## otherwise uncovered Si0.5Ge0.5(001)-2×1, commensurate with the silicon lattice at −2.0% strain, reaction Cl* + H* → HCl(g) (recombinative desorption) at neighbouring atoms of two dimers in one row (Si-Cl and Ge-H), periodic surface cell, 2.36 nm²
transition-state theory on rev-vdW-DF2//r2SCAN+rVV10 results
remark: r2SCAN+rVV10 missed its lab check on barriers; one random arrangement of the alloy; the products lie above the transition state; the saddle may be that of another motion
log₁₀ of the first-order rate constant for barrier crossing at 400 °C, in s⁻¹: 1.9
log₁₀ of the first-order rate constant for barrier crossing at 600 °C, in s⁻¹: 4.6
log₁₀ of the first-order rate constant for barrier crossing at 800 °C, in s⁻¹: 6.3
log₁₀ of the first-order rate constant for barrier crossing at 1000 °C, in s⁻¹: 7.5

## Si(001)-2x1:Cl containing one C atom in the subsurface position right below the reaction site, reaction SiCl2(g) + Cl* → SiCl3* (insertion in a surface bond) at a surface Si atom, periodic surface cell, 2.36 nm²
transition-state theory on ωB97M-V//r2SCAN+rVV10 results
remark: not checked against measurements
log10 of the rate constant in s⁻¹ from the adsorbed state at 800 °C: 9.3
log10 of the rate constant in s⁻¹ from the adsorbed state at 1000 °C: 9.7

## amorphous Ta2O5 with 4.7 OH groups per square nanometer, reaction O-HfCl3* + H2O → O-HfCl2(OH)* + HCl (co-reactant's ligand exchange; following O-H* + HfCl4 → O-HfCl3* + HCl; the grafted Hf is bonded to two O and one OH of the surface), periodic surface cell, 1.27 nm²
transition-state theory on ωB97M-V//r2SCAN+rVV10 results
remark: r2SCAN+rVV10 missed its lab check on barriers; a lower path may exist; one patch of a glass that a learned potential made; other bonds change too; the barrier may be largely the molecule's release from another site; the products lie above the transition state
log10 of the rate constant in s⁻¹ from the adsorbed state at 400 °C: 6.3

## hydroxylated α-cristobalite SiO2(101) with 4.9 single silanols per nm², reaction O-Ta(NMe2)4* + H → O-Ta(NMe2)3* + HNMe2 (ligand's removal by a hydrogen atom; following O-H* + Ta(NMe2)5 → O-Ta(NMe2)4* + HNMe2; the grafted Ta is bonded to one O of the surface), periodic surface cell, 1.63 nm²
transition-state theory on RPBE//r2SCAN+rVV10 results
remark: not checked against measurements; an electron probably moves on adsorption; the surface has already gained unpaired spins
log10 of the rate constant in s⁻¹ from the adsorbed state at 100 °C: 8.4
log10 of the rate constant in s⁻¹ from the adsorbed state at 200 °C: 9.5
log10 of the rate constant in s⁻¹ from the adsorbed state at 300 °C: 10.2
log10 of the rate constant in s⁻¹ from the adsorbed state at 400 °C: 10.6

## clean silicon (001) surface with a 2×1 reconstruction, reaction SiHCl3(g) → SiCl3* + H* (dissociative adsorption) at the two atoms of one dimer (bare Si and bare Si), periodic surface cell, 2.36 nm²
transition-state theory on rev-vdW-DF2//r2SCAN+rVV10 results
remark: r2SCAN+rVV10 missed its lab check on barriers
log10 of the rate constant in s⁻¹ from the adsorbed state at 800 °C: 10.5
log10 of the rate constant in s⁻¹ from the adsorbed state at 1000 °C: 10.7

## hydroxylated hexagonal La2O3(0001) at a coverage of 10.0 OH per nm², reaction O-H* + AlMe2(OiPr) → O-AlMe(OiPr)* + CH4 (first ligand exchange), periodic surface cell, 1.20 nm²
transition-state theory on RPBE//r2SCAN+rVV10 results
remark: r2SCAN+rVV10 missed its lab check on barriers; a higher saddle may lie on the way
log10 of the rate constant in s⁻¹ from the adsorbed state at 100 °C: 2.7
log10 of the rate constant in s⁻¹ from the adsorbed state at 200 °C: 4.8
log10 of the rate constant in s⁻¹ from the adsorbed state at 300 °C: 6.1
log10 of the rate constant in s⁻¹ from the adsorbed state at 400 °C: 7.0

## clean Si(001)-2×1, strained by +1.5% in its plane, reaction P (adatom) + Si (top layer) → P (top layer) + Si (adatom) (an adatom's exchange into the top layer), 2.44 nm² cell
transition-state theory on r2SCAN+rVV10 results
remark: not checked against measurements; a bare dimer is flat rather than buckled in some state; on this stretched face a flat dimer may be lower
log₁₀ of the first-order rate constant for barrier crossing at 400 °C, in s⁻¹: 5.1
log₁₀ of the first-order rate constant for barrier crossing at 600 °C, in s⁻¹: 6.9
log₁₀ of the first-order rate constant for barrier crossing at 800 °C, in s⁻¹: 8.1
log₁₀ of the first-order rate constant for barrier crossing at 1000 °C, in s⁻¹: 8.8

## clean Si(001)-(2×1) with one top-layer As neighbour that is not bonded to the reaction site, at the nearest like site, reaction GeH4(g) → GeH3* + H* (dissociative adsorption) at the two atoms of one dimer (bare Si and bare Si), periodic surface cell, 2.36 nm²
transition-state theory on rev-vdW-DF2//r2SCAN+rVV10 results
remark: r2SCAN+rVV10 missed its lab check on barriers
log10 of the rate constant in s⁻¹ from the adsorbed state at 800 °C: 10.6
log10 of the rate constant in s⁻¹ from the adsorbed state at 1000 °C: 10.8

## clean InP(110), reaction AsH2C(CH3)3(g) → AsHC(CH3)3* + H* (dissociative adsorption; AsHC(CH3)3 goes to the In atom and H to the P atom) at two top atoms that surface each other across a trough (bare In and bare P), 1.47 nm² cell
transition-state theory on HSE06-D3(BJ)//r2SCAN+rVV10 results
remark: r2SCAN+rVV10 missed its lab check on barriers
log10 of the rate constant (s⁻¹) for reaction from the adsorbed state at 400 °C: 9.9
log10 of the rate constant (s⁻¹) for reaction from the adsorbed state at 550 °C: 10.5
log10 of the rate constant (s⁻¹) for reaction from the adsorbed state at 700 °C: 10.8

## β-Si3N4(0001) surface with 6.0 OH groups and 6.0 NH groups per nm², etch step (*N)SiF3 + HF(g) + HF(g) → *NH + HF(g) + SiF4(g) (HF breaking the last Si-N back bond, with a second HF as the proton's relay; once the site has reacted with 2 HF), supercell cross-section 1.50 nm²
transition-state theory on RPBE//r2SCAN+rVV10 results
remark: r2SCAN+rVV10 missed its lab check on barriers; the surface is metastable, as it has a lower form
log10 of the rate constant in s⁻¹ for reaction from the adsorbed state at 25 °C: -14.7
log10 of the rate constant in s⁻¹ for reaction from the adsorbed state at 250 °C: -3.4
log10 of the rate constant in s⁻¹ for reaction from the adsorbed state at 600 °C: 2.7

## hydroxylated cubic bixbyite In2O3(111) with 3.4 bridging OH groups per nm², reaction O-H* + O-InMe2* → (O)2InMe* + CH4 (later ligand exchange; following O-H* + InMe3 → O-InMe2* + CH4; the grafted In is bonded to one O and one OH of the surface), periodic surface cell, 1.78 nm²
transition-state theory on RPBE//r2SCAN+rVV10 results
remark: r2SCAN+rVV10 missed its lab check on barriers; a lower path may exist
log₁₀ of the first-order rate constant for barrier crossing at 100 °C, in s⁻¹: -2.8
log₁₀ of the first-order rate constant for barrier crossing at 200 °C, in s⁻¹: 0.6
log₁₀ of the first-order rate constant for barrier crossing at 300 °C, in s⁻¹: 2.8
log₁₀ of the first-order rate constant for barrier crossing at 400 °C, in s⁻¹: 4.4

## Nb(110) with a terrace F coverage of 0.8 nm⁻², etch step *NbF3 + *F → NbF4(g) (the Nb is an adatom, and takes F from the terrace), 1.23 nm^2 surface supercell
transition-state theory on RPBE//r2SCAN+rVV10 results
remark: not checked against measurements; a higher saddle may lie on the way; the products lie above the transition state
log10 of the barrier-crossing rate constant in s⁻¹ at 25 °C: 6.3
log10 of the barrier-crossing rate constant in s⁻¹ at 250 °C: 9.5
log10 of the barrier-crossing rate constant in s⁻¹ at 600 °C: 11.2

## adsorbate-free MgO(100), ligand transfer O* + SF4 → O-SF3* + F*, which hands F to a top Mg atom (originally bonded to 5 O), 1.41 nm^2 surface supercell
transition-state theory on rev-vdW-DF2//r2SCAN+rVV10 results
remark: not checked against measurements
log10 of the rate constant (s⁻¹) from the adsorbed state at 150 °C: 5.5
log10 of the rate constant (s⁻¹) from the adsorbed state at 250 °C: 7.0
log10 of the rate constant (s⁻¹) from the adsorbed state at 350 °C: 7.9

## hydroxylated m-HfO2(-111) (2.3 terminal OH nm⁻², 2.3 bridging OH nm⁻²), reaction O-H* + O-HfCl3* → (O)2HfCl2* + HCl (later ligand exchange; following O-H* + HfCl4 → O-HfCl3* + HCl; the grafted Hf is bonded to two O and one OH of the surface), periodic surface cell, 1.31 nm²
transition-state theory on rev-vdW-DF2//r2SCAN+rVV10 results
remark: r2SCAN+rVV10 missed its lab check on barriers; the products lie above the transition state
log₁₀ of the first-order rate constant for barrier crossing at 100 °C, in s⁻¹: -4.0
log₁₀ of the first-order rate constant for barrier crossing at 200 °C, in s⁻¹: -0.3
log₁₀ of the first-order rate constant for barrier crossing at 300 °C, in s⁻¹: 2.2
log₁₀ of the first-order rate constant for barrier crossing at 400 °C, in s⁻¹: 3.9

## bare RuAl(110), etch step CCl4(g) → CCl3 (on 1 Ru) + Cl (on 1 Ru), where the CCl3 is held only through its Cl, with no bond from its C to the surface (CCl4 breaking its C-Cl bond), 1.00 nm² cell
transition-state theory on RPBE//r2SCAN+rVV10 results
remark: not checked against measurements; its electronic state is in doubt; r2SCAN+rVV10's magnetism here may be an artefact
log10 of the rate constant (s⁻¹) from the adsorbed state at 25 °C: 11.9

## H-precovered Si0.75Ge0.25(001)-(2×1), reaction site excepted, under −1.0% epitaxial strain to match Si, reaction SiHCl3(g) → SiHCl2* + Cl* (dissociative adsorption) at the two atoms of one dimer (bare Ge and bare Ge), periodic surface cell, 2.36 nm²
transition-state theory on rev-vdW-DF2//r2SCAN+rVV10 results
remark: r2SCAN+rVV10 missed its lab check on barriers; one random arrangement of the alloy
log10 of the rate constant in s⁻¹ from the adsorbed state at 800 °C: 9.6
log10 of the rate constant in s⁻¹ from the adsorbed state at 1000 °C: 9.9